{"compound": "Ti3GaCN", "space_group": "No. 164", "system": "tin on the gallium site, 1-in-8 replacement", "method": "PBEsol", "substitution energy [eV]": 0.02}
{"compound": "L10 AuCu", "space_group": "No. 123", "system": "molybdenum on the copper site, 1-in-16 replacement", "method": "PBEsol", "substitution energy [eV]": 1.80}
{"compound": "Sr2SnO4", "space_group": "P42/ncm", "system": "Ti substituting for Sn, 1 in 4", "method": "SevenNet-l3i5 (machine-learned potential)", "substitution energy [eV]": -4.49}
{"compound": "Mo2RuCu", "space_group": "P4mm", "system": "Pb substituting for Mo (next to 2 Cu, 8 Mo and 4 Ru), 1 in 16", "method": "PBEsol", "substitution energy [eV]": 1.61}
{"compound": "Hf2GaC", "space_group": "No. 160", "system": "germanium on the gallium site, 1-in-7 replacement", "method": "PBEsol", "remark": "doubtful", "substitution energy [eV]": -0.39}
{"compound": "cubic La2O3", "space_group": "Ia-3", "system": "Sr substituting for La (site 1 of 2), 1 in 16", "method": "PBEsol+D3", "substitution energy [eV]": 3.47}
{"compound": "Y2GaSnGe", "space_group": "No. 11", "system": "aluminum on the gallium site, 1-in-6 replacement", "method": "HSE06", "substitution energy [eV]": 0.35}
{"compound": "LaPt2Zn3", "space_group": "No. 191", "system": "nickel on the zinc site, 1-in-18 replacement", "method": "r2SCAN", "remark": "doubtful", "substitution energy [eV]": 0.34}
{"compound": "Mg3Y2Si3N8", "space_group": "No. 6", "system": "tin on the silicon site (site 2 of 2), 1-in-6 replacement", "method": "r²SCAN+rVV10", "remark": "doubtful: it includes the strain energy of another functional's geometry", "substitution energy [eV]": 3.68}
{"compound": "Ti6FeIn2", "space_group": "No. 189", "system": "zirconium on the titanium site (13-fold site), 1-in-18 replacement", "method": "r²SCAN+SOC", "remark": "doubtful: it includes the strain energy of another functional's geometry", "substitution energy [eV]": -0.01}
{"compound": "K2AuSb", "space_group": "No. 63", "system": "magnesium on the gold site, 1-in-8 replacement", "method": "mBEEF", "remark": "doubtful: it includes the strain energy of another functional's geometry", "substitution energy [eV]": 1.17}
{"compound": "La3IrPt2", "space_group": "No. 12", "system": "palladium on the platinum site (site 2 of 2), 1-in-12 replacement", "method": "r²SCAN+SOC", "remark": "doubtful: it includes the strain energy of another functional's geometry", "substitution energy [eV]": 0.74}
{"compound": "In7GaAs4Sb4", "space_group": "No. 6", "system": "phosphorus on the arsenic site (site 4 of 4), 1-in-8 replacement", "method": "PBEsol", "substitution energy [eV]": 0.02}
{"compound": "MnFeSi4", "space_group": "No. 123", "system": "germanium on the silicon site (next to 4 Mn and 1 Si), 1-in-36 replacement", "method": "HSE06", "remark": "doubtful: it includes the strain energy of another functional's geometry", "substitution energy [eV]": 0.31}
{"compound": "pyrochlore-type In2Si2O7", "system": "arsenic on the oxygen site (4-fold site), 1-in-28 replacement", "method": "LDA", "remark": "doubtful: it includes the strain energy of another functional's geometry", "substitution energy [eV]": 9.39}
{"compound": "Y4PdAg2Ga", "space_group": "No. 166", "system": "indium on the gallium site, 1-in-4 replacement", "method": "N12", "remark": "doubtful: it includes the strain energy of another functional's geometry", "substitution energy [eV]": 0.30}
{"compound": "NbPt2", "space_group": "No. 71", "system": "indium on the platinum site, 1-in-18 replacement", "method": "HSE06", "remark": "doubtful", "substitution energy [eV]": 0.95}
{"compound": "NbW2MoB4", "space_group": "No. 38", "system": "carbon on the boron site (site 1 of 3), 1-in-12 replacement", "method": "PBEsol", "substitution energy [eV]": 2.26}
{"compound": "Ti8Ta2Rh", "space_group": "No. 2", "system": "niobium on the titanium site (next to 1 Rh, 1 Ta and 9 Ti), 1-in-24 replacement", "method": "r²SCAN+rVV10", "remark": "doubtful: it includes the strain energy of another functional's geometry", "substitution energy [eV]": 0.16}
{"compound": "γ′-Ni3Al", "space_group": "No. 221", "system": "copper on the aluminum site, 1-in-8 replacement", "method": "HSE06", "substitution energy [eV]": 2.35}
{"compound": "Ni2Ag2Cu2Al9", "space_group": "No. 156", "system": "iron on the copper site (site 2 of 2), 1-in-6 replacement", "method": "r2SCAN", "substitution energy [eV]": -0.27}
{"compound": "SrCuBi", "space_group": "P63/mmc", "system": "Co substituting for Cu, 1 in 8", "method": "vdW-DF2", "substitution energy [eV]": 1.14}
{"compound": "HfZr3Pd2", "space_group": "No. 99", "system": "indium on the palladium site (next to 8 Zr), 1-in-8 replacement", "method": "PET-OMAD-S (machine-learned potential)", "substitution energy [eV]": 1.06}
{"compound": "Ag2SbAlTe4", "space_group": "I-4", "system": "Pb substituting for Ag (site 2 of 2), 1 in 10", "method": "PET-OMat-S (machine-learned potential)", "substitution energy [eV]": 0.39}
{"compound": "Ta5AlSi2", "space_group": "No. 69", "system": "tin on the aluminum site, 1-in-4 replacement", "method": "MACE-MPA-0 (machine-learned potential)", "substitution energy [eV]": 0.86}
{"compound": "Ni3B", "space_group": "No. 63", "system": "cobalt on the nickel site (14-fold site), 1-in-18 replacement", "method": "PBEsol", "substitution energy [eV]": 0.30}
{"compound": "Cu2As2O7", "space_group": "No. 15", "system": "chlorine on the oxygen site (site 1 of 4), 1-in-28 replacement", "method": "r2SCAN", "remark": "not the ground state", "substitution energy [eV]": 2.60}
{"compound": "PtIn2", "space_group": "No. 225", "system": "lead on the indium site, 1-in-16 replacement", "method": "PET-OMAD-S (machine-learned potential)", "substitution energy [eV]": 0.57}
{"compound": "InAl4P2As3", "space_group": "Imm2", "system": "Sn substituting for Al (site 1 of 4), 1 in 12", "method": "PBEsol", "substitution energy [eV]": 1.75}
{"compound": "ScGa5Al2N8", "space_group": "No. 8", "system": "iron on the gallium site (site 5 of 5), 1-in-10 replacement", "method": "PBEsol", "substitution energy [eV]": 2.24}
{"compound": "Zr3GaN", "space_group": "No. 63", "system": "oxygen on the nitrogen site, 1-in-6 replacement", "method": "HSE06", "substitution energy [eV]": -1.51}
{"compound": "TiMoC", "space_group": "No. 160", "system": "nitrogen on the carbon site (site 2 of 2), 1-in-8 replacement", "method": "r²SCAN+SOC", "remark": "doubtful: it includes the strain energy of another functional's geometry", "substitution energy [eV]": -1.27}